DFT results

crystal & space group & case & functional & remark & result \\
\hline
IGZO & P2/m, No. 10 & complex of a Ga antisite on the Zn site and Li on the Zn site, cation-ordered cell, minimum-energy defect configuration for every charge state & DD-r2SCAN & not checked against measurements & P$_{min}$ (q = 0), lowest principal value of the elastic dipole tensor P$_{ij}$ (P > 0 for expansion) -6.2 eV; second-largest principal component of the elastic dipole tensor for charge state 0 (positive if the defect expands the lattice) -5.2 eV; largest principal value of the elastic dipole tensor in charge state 0 (positive for lattice expansion) -4.5 eV \\
Sn at an Ta site in a-Ta$_{4}$N$_{5}$ & - & arithmetic mean over sites & PBEsol on r2SCAN geometries & not checked against measurements; a learned potential made the glass; only 1 site gave a value; sites were chosen for an easy hop of the host's atom & relative activation energy for vacancy hopping vs Ta (barrier difference less binding) -0.88 eV \\
gaseous InH2Ph⁺ & - & doublet, cation of: dihydrido(phenyl)indium & ωB97X-D3(BJ) & - & In Hirshfeld charge 0.70 e; Hirshfeld charge q per single-atom H ligand on the central In -0.07 e; Hirshfeld charge on the phenyl ligand 0.44 e; In Hirshfeld spin population 0.10; Hirshfeld spin population on each terminal H atom bonded to the central In 0.01; Hirshfeld spin population on the phenyl ligand 0.87 \\
the aqueous equilibrium [Ga(NH2OH)(H2O)5]³⁺ + NH2OH ⇌ [Ga(NH2OH)2(H2O)4]³⁺ + H2O & - & ligand, in any protonation state: hydroxylamine & DLPNO-CCSD(T)/CBS//B3LYP-D4 plus ωB97M-V/SMD solvation with no outer waters & the same calculation in ωB97M-V/SMD missed its lab check; the method's mean absolute error on like measurements is 9.5 log units & base-10 logarithm of the binding constant K at 25 °C 5.5 \\
O$_{3}$ adsorbed on the clean RuAl(110) surface & - & coverage 1.00 per nm², reacted: split into 3 × O (on Al and Ru), 2 O-O bonds opened & r2SCAN+rVV10 & - & non-local van der Waals contribution to the adsorption energy -0.25 eV \\
tetragonal (P4mm) BaTiO$_{3}$(001) sandwiched between short-circuited Pt(001) electrodes & - & abrupt interfaces, fcc Pt strained to match a single-domain film of 16 cation planes, TiO$_{2}$-terminated below and BaO-terminated above, P$_{up}$ state formed spontaneously from P$_{down}$ & PBEsol with a finer k-mesh on r2SCAN+rVV10 geometries & the same calculation in HSE06 missed its lab check; a band edge may be pinned at the Fermi level & φ$_{Bn}$ at the interface where P points from the electrode into the film 0.28 eV; conduction-band offset from the electrode Fermi level (P toward the interface) 0.85 eV; hole barrier Φ$_{h}$ at the interface with negative bound polarization charge 1.56 eV; hole Schottky barrier height with polarization pointing toward the interface 0.99 eV \\
polar orthorhombic (Pca21) Hf0.5Zr0.5O2 with Al on 6.25% of the cation sites and compensating vacancies on 1.56% of the O sites & - & (111) film at +2% biaxial strain, one quasi-random Hf15Zr15Al2O63 cell, uniform polarization reversal through the tetragonal structure & r2SCAN & not checked against measurements; the tetragonal structure is distorted & ferroelectric switching energy barrier 40.2 meV per formula unit; ΔE between final and initial polarization states, E$_{final}$ − E$_{initial}$, with dopants kept on their original sites 35.2 meV per formula unit; P$_{s}$ = ΔP/2 along the c axis 33.3 μC/cm2 \\
silicon & Fd$\bar{3}$m, No. 227 & recoiling Si atom, struck atom bonded to 4 Si, 14.3 eV transferred, single event, 144 atoms per cell, 0 K, initial momentum along [0.83 -0.98 -1], 5° off the direction to a bonded atom, Si lying 2.4 Å downrange at a lateral offset of 0.2 Å & RPBE on r2SCAN geometries & not checked against measurements & excess potential energy ΔE$_{pot}$ over the pristine lattice at the trajectory's highest-energy snapshot 10.26 eV \\
the gas-phase reaction Si(CH3)3(N(CH3)2) + Si(OH)(OSiH3)3 → Si(CH3)3(OSi(OSiH3)3) + HN(CH3)2 & - & second reactant: a molecular model of a lone silanol; surface modeled: silica & transition-state theory with Eckart tunneling on PW6B95-D3(BJ)//ωB97X-D3(BJ) & not checked against measurements & log10 of the bimolecular rate constant in cm³/(molecule·s) at 100 °C (high-pressure limit) -21.4; log10 of the bimolecular rate constant in cm³/(molecule·s) at 200 °C (high-pressure limit) -20.7; log10 of the bimolecular rate constant in cm³/(molecule·s) at 300 °C (high-pressure limit) -20.3; log10 of the bimolecular rate constant in cm³/(molecule·s) at 400 °C (high-pressure limit) -19.9 \\
the gas-phase silylation WO2Cl2 + Si2H6 → WO2(SiH3)Cl + SiH3Cl & - & - & ωB97X-D3(BJ) & - & transition-state entropy at 298 K and 1 bar (relative to the separated reactants, singlet path) -164.6 J/(mol K); zero-point contribution to the transition-state enthalpy (relative to the separated reactants, singlet path) 7.4 kJ/mol \\
SiO2 on Si0.75Ge0.25(001) strained to Si & - & Si dangling bond (backed by two Si and one Ge, a centre of the Pb family) near the interface, 0.9 Å into the Si0.75Ge0.25 from interface 1, total charge -1, reaction: Si-H + H in a bond of the channel → bare Si + H2 & r2SCAN + transition-state theory with a kT/h prefactor & one path at one site in one model; the bonds that change differ from those named; the same calculation in HSE06 missed its lab check & log₁₀ of the forward reaction rate (s⁻¹) including zero-point energy at 125 °C 3.9; log₁₀ of the forward reaction rate (s⁻¹) including zero-point energy at 400 °C 7.8 \\
bare ($\bar{1}$11) surface of monoclinic HfO$_{2}$ & - & surface Hf atom (bonded to 6 O, and to F of the adsorbate; 1.0 Å below the adsorbate-free surface's top heavy atom; one of 3 alike) beside reacted NF3 (split into NO (with O from the slab, with no bond to the surface) and 3 × F (on Hf)), coverage 0.76 × 10¹⁴ cm⁻² & r2SCAN ΔSCF on r2SCAN+rVV10 geometries & its lab check passed, but had no case like this; its calibration, in a metal, may not carry over; other products may be lower; less sure for a transition metal in a compound & BE(Hf 4f7/2) relative to E$_{vac}$ of the surface prior to adsorption (single-line experimental calibration) 21.74 eV \\